Computed values

Ge₄Te₂SeS (R3m) by PBE => magnetic moment per atom 0.00 μB/atom
LiTc (P6̄m2) by r²SCAN => magnetic moment per atom 0.00 μB/atom
hexagonal Rb₃Bi (P6₃/mmc) by r²SCAN+rVV10 => magnetic moment per atom 0.00 μB/atom
Zn3H2Cl4 (P42/m) by r²SCAN => magnetic moment per atom 0.00 μB/atom
MgCl₂·H₂O (P2₁) by r²SCAN => magnetic moment per atom 0.00 μB/atom
Zr6SnBAs (P-6) by r²SCAN => magnetic moment per atom 0.00 μB/atom
YHg (Pm3̄m) by r²SCAN => magnetic moment per atom 0.00 μB/atom
NdNiGa (Pnma) by PBE (remark: 4f moments left out) => magnetic moment per atom 0.00 μB/atom
Mn₄NF₅ (P1̄) by r²SCAN+U => magnetic moment per atom 0.00 μB/atom
CeMnGe (P4/nmm) by r²SCAN => magnetic moment per atom 0.00 μB/atom
PCl17 (R3) by r²SCAN+D4 => magnetic moment per atom 0.00 μB/atom
Cs₂VF₆ (P3̄m1) by r²SCAN+rVV10 (remark: the magnetic order is undecided) => magnetic moment per atom 0.11 μB/atom